SevenNet-0 (machine-learned potential) predicts that NiAs-type TiS has a polycrystalline shear modulus in the Voigt-Reuss-Hill approximation of 75.77 GPa, a Young's modulus (Voigt–Reuss–Hill average) of 190.4 GPa, a stiffness matrix element C11 of 177.9 GPa, a stiffness matrix element C12 of 57.07 GPa, a stiffness matrix element C13 of 127.6 GPa and a stiffness matrix element C33 of 315.8 GPa.
SevenNet-0 (machine-learned potential) gives rhombohedral SrBaSbCl (R3m) a polycrystalline shear modulus in the Voigt-Reuss-Hill approximation of 14.88 GPa, a Young's modulus (Voigt–Reuss–Hill average) of 39.46 GPa, a stiffness matrix element C11 of 43.65 GPa, a stiffness matrix element C12 of 26.94 GPa, a stiffness matrix element C13 of 34.36 GPa and a stiffness matrix element C33 of 83.38 GPa.
MACE-MPA-0 (machine-learned potential) predicts that tetragonal Ir6FeW (P4/mmm) has a polycrystalline shear modulus in the Voigt-Reuss-Hill approximation of 220.5 GPa, a Young's modulus (Voigt–Reuss–Hill average) of 545.7 GPa, a Poisson's ratio (Voigt–Reuss–Hill average) of 0.237, a polycrystalline longitudinal sound velocity of 5.668 km/s, an aggregate shear-wave velocity V_S of 3.326 km/s and a Debye temperature (elastic) of 450.1 K.
PET-OMAD-S (machine-learned potential) predicts that Pd2Ge3 (P63/mmc) has a polycrystalline shear modulus in the Voigt-Reuss-Hill approximation of 19.62 GPa, a Young's modulus (Voigt–Reuss–Hill average) of 55.75 GPa, a stiffness matrix element C11 of 131.4 GPa, a stiffness matrix element C12 of 114.7 GPa, a stiffness matrix element C13 of 95.54 GPa and a stiffness matrix element C33 of 188.6 GPa.
GFN1-xTB (tight binding) gives rhombohedral MgPb4Se4Te (R3m) a polycrystalline shear modulus in the Voigt-Reuss-Hill approximation of 28.28 GPa, a Young's modulus (Voigt–Reuss–Hill average) of 75.41 GPa, a Poisson's ratio (Voigt–Reuss–Hill average) of 0.334, a polycrystalline longitudinal sound velocity of 3.655 km/s, an aggregate shear-wave velocity V_S of 1.827 km/s and a Debye temperature (elastic) of 207.5 K.
MACE-MPA-0 (machine-learned potential) predicts that rhombohedral MoV2TiO6 (R3) (remark: doubtful: it relaxed to a cell whose proportions differ from the given one's by over 8%) has a polycrystalline shear modulus in the Voigt-Reuss-Hill approximation of 63.01 GPa, a Young's modulus (Voigt–Reuss–Hill average) of 169.8 GPa, a stiffness matrix element C11 of 270.1 GPa, a stiffness matrix element C12 of 150.7 GPa, a stiffness matrix element C13 of 155.5 GPa and a stiffness matrix element C33 of 216.2 GPa.
LDA gives tetragonal NiCaO (P4_2/mmc) a polycrystalline shear modulus in the Voigt-Reuss-Hill approximation of 55.32 GPa, a Young's modulus (Voigt–Reuss–Hill average) of 143.4 GPa, a stiffness matrix element C11 of 317.1 GPa, a stiffness matrix element C12 of 69.63 GPa, a stiffness matrix element C13 of 55.04 GPa and a stiffness matrix element C33 of 140.8 GPa.
rVV10 predicts that cubic C6N4 (Pm-3m) has a polycrystalline shear modulus in the Voigt-Reuss-Hill approximation of 322.8 GPa, a Young's modulus (Voigt–Reuss–Hill average) of 747.5 GPa, a relative energy E_rel (reference: P21/c structure) of -148.6 meV/atom, a Poisson's ratio (Voigt–Reuss–Hill average) of 0.158 and a polycrystalline longitudinal sound velocity of 15.77 km/s.
PET-MAD-S 1.6 (machine-learned potential) predicts that cubic ordered Nb3As0.75P0.25 (Fm-3) has a polycrystalline shear modulus in the Voigt-Reuss-Hill approximation of 83.94 GPa, a Young's modulus (Voigt–Reuss–Hill average) of 212.0 GPa, a stiffness matrix element C11 of 282.9 GPa, a stiffness matrix element C12 of 82.28 GPa, a stiffness matrix element C44 of 74.52 GPa and a Poisson's ratio (Voigt–Reuss–Hill average) of 0.263.
PET-MAD-S 1.6 (machine-learned potential) predicts that monoclinic GaBi2S4I (C2/m) has a polycrystalline shear modulus in the Voigt-Reuss-Hill approximation of 19.38 GPa, a Young's modulus (Voigt–Reuss–Hill average) of 48.30 GPa, a Poisson's ratio (Voigt–Reuss–Hill average) of 0.246, a polycrystalline longitudinal sound velocity of 3.151 km/s, an aggregate shear-wave velocity V_S of 1.828 km/s and a Debye temperature (elastic) of 202.3 K.
GFN1-xTB (tight binding) predicts that tetragonal HgPb4Se5 (I4/mmm) has a polycrystalline shear modulus in the Voigt-Reuss-Hill approximation of 40.66 GPa, a Young's modulus (Voigt–Reuss–Hill average) of 105.6 GPa, a stiffness matrix element C11 of 144.5 GPa, a stiffness matrix element C12 of 108.5 GPa, a stiffness matrix element C13 of 10.98 GPa and a stiffness matrix element C33 of 239.5 GPa.
PET-OMat-S (machine-learned potential) gives orthorhombic Ni2Cu2RhTa (Imm2) a polycrystalline shear modulus in the Voigt-Reuss-Hill approximation of 86.36 GPa, a Young's modulus (Voigt–Reuss–Hill average) of 228.3 GPa, a Poisson's ratio (Voigt–Reuss–Hill average) of 0.322, a polycrystalline longitudinal sound velocity of 5.307 km/s, an aggregate shear-wave velocity V_S of 2.721 km/s and a Debye temperature (elastic) of 390.6 K.
MACE-MPA-0 (machine-learned potential) gives monoclinic AgAu (P2_1/m) a polycrystalline shear modulus in the Voigt-Reuss-Hill approximation of 27.59 GPa, a Young's modulus (Voigt–Reuss–Hill average) of 75.81 GPa, a Poisson's ratio (Voigt–Reuss–Hill average) of 0.374, a polycrystalline longitudinal sound velocity of 3.123 km/s, an aggregate shear-wave velocity V_S of 1.401 km/s and a Debye temperature (elastic) of 179.5 K.
MACE-MPA-0+D3(BJ) (machine-learned potential) gives rhombohedral MgCaPH (R-3m) a polycrystalline shear modulus in the Voigt-Reuss-Hill approximation of 40.34 GPa, a Young's modulus (Voigt–Reuss–Hill average) of 96.37 GPa, a stiffness matrix element C11 of 111.1 GPa, a stiffness matrix element C12 of 38.04 GPa, a stiffness matrix element C13 of 25.04 GPa and a stiffness matrix element C33 of 82.82 GPa.
Stillinger-Weber (force field) predicts that rhombohedral ZnCd4STe4 (R3m) has a polycrystalline shear modulus in the Voigt-Reuss-Hill approximation of 22.48 GPa, a Young's modulus (Voigt–Reuss–Hill average) of 58.32 GPa, a stiffness matrix element C11 of 81.97 GPa, a stiffness matrix element C12 of 33.64 GPa, a stiffness matrix element C13 of 29.82 GPa and a stiffness matrix element C33 of 81.47 GPa.
MACE-MPA-0 (machine-learned potential) gives orthorhombic ordered Sn0.1Si0.4Ge0.5 (Imm2) a polycrystalline shear modulus in the Voigt-Reuss-Hill approximation of 37.14 GPa, a Young's modulus (Voigt–Reuss–Hill average) of 95.49 GPa, a Poisson's ratio (Voigt–Reuss–Hill average) of 0.286, an empirical Vickers hardness estimate of 5.608 GPa, a polycrystalline longitudinal sound velocity of 5.382 km/s and an aggregate shear-wave velocity V_S of 2.948 km/s.